Sc3RhGa3Si2 (space group P-62m) was studied in DFT (r2SCAN), where its electronic density of states near the Fermi level (within about 0.2 eV) equals 0.278 states/eV per atom.

Within r2SCAN+rVV10, the S<sub>O</sub> defect (6-fold site) in 6H-perovskite Ba<sub>3</sub>LaRu<sub>2</sub>O<sub>9</sub> (1 of 18 replaced) is found to have a net μ<sub>spin</sub> per cell of 6 μ_B and a largest local magnetic moment (spin contribution) of 0.874 μ_B.

Within hybrid DFT (HSE06), hexagonal ZrIrSn (space group P-62c, #190) is found to have an electronic density of states near the Fermi level (within about 0.4 eV) of 0.257 states/eV per atom.

arsenopyrite-type FeAsSe was studied in r2SCAN+rVV10 (remark: doubtful: it includes the strain energy of another functional's geometry), where its formation energy per atom equals -0.24 eV atom⁻¹.

The Ag<sub>Mg</sub> defect in tetragonal MgZrIn<sub>6</sub> (space group P4/mmm, #123) (1 of 4 replaced) was studied in r2SCAN+D3(BJ)-ATM, where its substitution energy equals 0.61 eV.

Within LAK, BaFe2Al9 (space group P6/mmm) is found to have an electronic density of states near the Fermi level (within about 0.4 eV) of 0.569 states/eV per atom.

The Co<sub>Cl</sub><sup>0</sup> defect (site 1 of 2) in rhombohedral Sc<sub>7</sub>CoCl<sub>12</sub> (space group R-3, #148) (periodic cell with 40 atoms) was studied in DFT (r2SCAN), where its calculated electronic gap between occupied and empty levels equals 0.096 eV.

The Cd<sub>Zn</sub> defect in monoclinic Sc<sub>2</sub>ZnSnN<sub>4</sub> (space group Pm, #6) (1 of 4 replaced) was studied in DFT (LDA), where its calculated largest eigenvalue gap in the neighborhood of the Fermi level equals 0.775 eV and its calculated electronic gap between occupied and empty levels equals 0.775 eV.

CuAgAl2STe3 (space group P1) was studied in MACE-MPA-0 (machine-learned potential), where its S-wave velocity of the polycrystalline material equals 1.964 km/s and its θ<sub>D</sub> from elastic constants equals 217.7 K.

delta-Pd<sub>2</sub>Al<sub>3</sub> (space group P-3m1, #164) was studied in DFT (LDA), where its electronic density of states near the Fermi level (within about 0.4 eV) equals 0.241 states/eV per atom.

The (001) face of tetragonal Ca<sub>8</sub>Y (space group I4/mmm, #139) (10.9 Å slab) was studied in DFT (PBEsol) (remark: doubtful), where its electronic density of states near the Fermi level (within about 0.2 eV) equals 1.419 states/eV per atom.

trigonal Co<sub>2</sub>In<sub>3</sub> (space group P-3m1, #164) was studied in PBEsol+DMFT, where its maximum dynamically screened moment of a d shell in the paramagnetic state equals 0.410 μ_B and its instantaneous d-shell moment (maximum over sites) equals 1.433 μ_B.

monoclinic Sr<sub>4</sub>CdInSnSi (space group Cm, #8) was studied in DFT (r2SCAN), where its mass density equals 4.447 g/cc, its mean nearest-neighbor separation equals 3.108 Å, its lattice parameter a equals 9.666 Å, its b equals 9.239 Å, its lattice constant c equals 13.04 Å and its interaxial angle β in the conventional cell equals 111.6 °.

Within DFT (r2SCAN), Ge substituting for Te in NiAs-type MgTe (space group P63/mmc) (6.25% Ge) (remark: doubtful) is found to have a largest local magnetic moment (spin contribution) of 0.734 μ_B.

Within DFT (PBEsol), tetragonal CaAgCuSi<sub>2</sub> (space group I-4m2, #119) is found to have a lowest zone-centre optic mode frequency (negative when imaginary) of 106.0 cm⁻¹.

Within BEEF-vdW, the F<sub>N</sub> defect in Ti<sub>2</sub>AlN MAX phase (1 of 8 replaced) (remark: doubtful: it includes the strain energy of another functional's geometry) is found to have a substitution energy of 0.82 eV.

The Ti<sub>Eu</sub> defect in monoclinic EuNbO<sub>4</sub> (space group C2/c, #15) (1 of 4 replaced) was studied in DFT (PBEsol), where its substitution energy equals 0.30 eV.

A neutral Mg-on-Ni antisite in MgNi4Al8 (space group C2/m) (26-atom cell, from the pure elements) was studied in MACE-MPA-0 (machine-learned potential), where its defect formation energy equals 2.46 eV.

rhombohedral In<sub>2</sub>Te<sub>3</sub> (space group R-3c, #167) was studied in BLYP (remark: doubtful: it includes the strain energy of another functional's geometry), where its formation energy per atom equals -0.17 eV atom⁻¹. As measured, In2Te3 (F-43m) has a formation enthalpy of -47 kcal/mol (298 K).

Within hybrid DFT (HSE06), tetragonal Rb<sub>2</sub>Hg<sub>2</sub>SnI<sub>4</sub> (space group I4/mmm, #139) is found to have a cell volume per atom of 42.0 Å3/atom.

The W<sub>Nb</sub> defect (next to 2 Cu and 12 Nb) in tetragonal Nb<sub>3</sub>Cu<sub>2</sub> (space group I4/mmm, #139) (1 of 15 replaced) was studied in rMS-RPBEl, where its electronic density of states near the Fermi level (within about 0.4 eV) equals 0.582 states/eV per atom.

tetragonal Sc<sub>2</sub>V<sub>2</sub>Ge<sub>2</sub>N (space group I4/mmm, #139) was studied in MS-PBEl, where its electronic density of states near the Fermi level (within about 0.4 eV) equals 0.757 states/eV per atom.

A two-dimensional (2D) nanosheet of monoclinic Hf<sub>2</sub>Zr<sub>2</sub>SnS<sub>10</sub> (space group C2/m, #12) (1-layer-thick film) was studied in DFT (r2SCAN), where its hole effective mass (harmonic mean over directions) equals 0.382 m_0.

Within DFT (r2SCAN), the V<sub>Na</sub><sup>0</sup> defect in rhombohedral NaIrPb<sub>2</sub>O<sub>6</sub> (space group R3, #146) (periodic cell with 40 atoms) is found to have an electronic density of states near the Fermi level (within about 0.4 eV) of 0.401 states/eV per atom.